{"formula": "Zr3Ti3GaSb2", "sg": "P-62m", "case": "neutral Sb interstitial, 27-atom cell", "xc": "LDA", "density of states within about 0.4 eV of the Fermi level [states/eV per atom]": 0.748}
{"formula": "Au7BaPd5", "sg": "Imm2", "case": "substitutional Pt on the Pd site (next to 7 Au and 3 Pd), 10% Pt doping", "xc": "HSE06", "density of states within about 0.4 eV of the Fermi level [states/eV per atom]": 0.310}
{"formula": "Sr2PdGa10", "sg": "I4/mmm", "xc": "LDA", "density of states within about 0.4 eV of the Fermi level [states/eV per atom]": 0.289}
{"formula": "GePd2", "sg": "I4/mmm", "case": "substitutional Bi on the Ge site, 1 in every 8 substituted", "xc": "HSE06", "density of states within about 0.4 eV of the Fermi level [states/eV per atom]": 0.274}
{"formula": "La6P2S3Si", "sg": "C2/m", "case": "neutral P vacancy, 36-atom simulation cell", "xc": "HSE06", "density of states within about 0.4 eV of the Fermi level [states/eV per atom]": 0.306}
{"formula": "SrPt3Ga2", "sg": "P6/mmm", "xc": "HSE06", "density of states within about 0.4 eV of the Fermi level [states/eV per atom]": 0.229}
{"formula": "Al4Ba7Ge9", "sg": "Fmm2", "xc": "PBEsol", "density of states within about 0.4 eV of the Fermi level [states/eV per atom]": 0.349}
{"formula": "GaMgNiRu", "sg": "F-43m", "case": "neutral Mg-on-Ga antisite, 32-atom simulation cell", "xc": "PBEsol", "density of states within about 0.4 eV of the Fermi level [states/eV per atom]": 0.511}
{"formula": "CsCl-type CaPd", "xc": "vdW-DF3-opt2", "density of states within about 0.4 eV of the Fermi level [states/eV per atom]": 0.371}
{"formula": "V2Al", "sg": "I4/mmm", "case": "neutral V-on-Al antisite, 27-atom cell", "xc": "r²SCAN", "density of states within about 0.4 eV of the Fermi level [states/eV per atom]": 0.956}
{"formula": "Hf5Se4", "sg": "I4/m", "xc": "r2SCAN+SOC", "density of states within about 0.4 eV of the Fermi level [states/eV per atom]": 0.480}
{"formula": "Pt2YZn", "sg": "P4/mmm", "case": "neutral Y vacancy, 32-atom simulation cell", "xc": "r²SCAN", "density of states within about 0.4 eV of the Fermi level [states/eV per atom]": 0.288}
{"formula": "Ba4Ir2O9", "sg": "P-3m1", "xc": "r²SCAN", "density of states within about 0.4 eV of the Fermi level [states/eV per atom]": 0.276, "spin polarisation near the Fermi level [%]": -73.19, "largest spin moment on one atom [μB]": 0.932}
{"formula": "ordered La4Si0.5Ge2.5", "sg": "I-4", "case": "neutral interstitial N atom, 28-atom simulation cell", "xc": "PBEsol", "remark": "doubtful: the average over energy may be far from the value at the Fermi level itself, and can even change the other way", "density of states within about 0.4 eV of the Fermi level [states/eV per atom]": 0.648}
{"formula": "Bi2IrO6", "sg": "Pc", "case": "substitutional Sn on the Bi site (site 2 of 2), 25% Sn doping", "xc": "r2SCAN+D3(BJ)-ATM", "density of states within about 0.4 eV of the Fermi level [states/eV per atom]": 0.400}
{"formula": "CaPd6In6", "sg": "C2/m", "case": "neutral Pd vacancy (site 2 of 2), 26-atom cell", "xc": "r2SCAN+SOC", "density of states within about 0.4 eV of the Fermi level [states/eV per atom]": 0.461}
{"formula": "AlPt5", "sg": "C2/m", "case": "substitutional Cu on the Pt site (site 2 of 3), 1 in every 30 substituted", "xc": "r²SCAN", "density of states within about 0.4 eV of the Fermi level [states/eV per atom]": 0.718}
{"formula": "S2Se5Y5", "sg": "C2/m", "case": "substitutional Te on the S site, 1 in every 6 substituted", "xc": "r2SCAN+SOC", "density of states within about 0.4 eV of the Fermi level [states/eV per atom]": 0.193}
{"formula": "NiScTi", "sg": "Pnma", "xc": "HSE06", "density of states within about 0.4 eV of the Fermi level [states/eV per atom]": 0.447}
{"formula": "Pd5Ag3", "sg": "Cmmm", "xc": "LDA", "density of states within about 0.4 eV of the Fermi level [states/eV per atom]": 0.844}
{"formula": "Hf5Sn3", "sg": "P63/mcm", "case": "neutral Sn self-interstitial, 32-atom simulation cell", "xc": "PBEsol", "density of states within about 0.4 eV of the Fermi level [states/eV per atom]": 0.522}
{"formula": "Sr2AgZn4Ga3", "sg": "P-4m2", "case": "neutral Zn interstitial, 30-atom cell", "xc": "optB88-vdW", "density of states within about 0.4 eV of the Fermi level [states/eV per atom]": 0.413}
{"formula": "AsCr3", "sg": "Pm-3n", "xc": "OFR2", "density of states within about 0.4 eV of the Fermi level [states/eV per atom]": 0.871}
{"formula": "A15 Cr", "case": "Mg at a substitutional site (12-fold site), 6.25% Mg doping", "xc": "r2SCAN+rVV10", "density of states within about 0.4 eV of the Fermi level [states/eV per atom]": 0.852}
{"formula": "Al5Mo", "sg": "P6322", "case": "substitutional Cu on the Mo site, 1 in every 8 substituted", "xc": "LDA", "density of states within about 0.4 eV of the Fermi level [states/eV per atom]": 0.244}
{"formula": "Ag7Cu3", "sg": "R-3m", "xc": "r2SCAN+D3(BJ)-ATM", "density of states within about 0.4 eV of the Fermi level [states/eV per atom]": 0.271}
{"formula": "WC-type BRu", "case": "substitutional W on the Ru site, 1 in every 18 substituted", "xc": "PBEsol", "density of states within about 0.4 eV of the Fermi level [states/eV per atom]": 0.334}
{"formula": "AsNiZn", "sg": "F-43m", "case": "neutral Ni-on-As antisite, 24-atom simulation cell", "xc": "HSE03", "density of states within about 0.4 eV of the Fermi level [states/eV per atom]": 0.397}
{"formula": "AuIrRhZn3Zr3", "sg": "P3", "xc": "HISS", "density of states within about 0.4 eV of the Fermi level [states/eV per atom]": 0.461}
{"formula": "InAl5N5As", "sg": "P3m1", "case": "Si substituting for N (site 1 of 5), 1 in 15", "xc": "vdW-DF3-opt1", "density of states within about 0.4 eV of the Fermi level [states/eV per atom]": 0.072}
{"formula": "MgRhSi2", "sg": "Cmcm", "case": "neutral interstitial N atom, 32-atom simulation cell", "xc": "PBEsol", "density of states within about 0.4 eV of the Fermi level [states/eV per atom]": 0.277}
{"formula": "InIr2Sc", "sg": "P4/mmm", "case": "neutral In vacancy, 32-atom simulation cell", "xc": "HISS", "density of states within about 0.4 eV of the Fermi level [states/eV per atom]": 0.284}